First-principles data

Crystal & Space group & Method & Result \\
\hline
Ca2(Se2O5)(SeO3) & P-1, triclinic & r2SCAN & nearest neighbours (Se–O) 1.65 Å; nearest neighbours (Ca–O) 2.31 Å \\
Sn2SiF8 & C2/m, monoclinic & r²SCAN+rVV10 & nearest neighbours (Si–F) 1.68 Å; nearest neighbours (Sn–F) 2.09 Å \\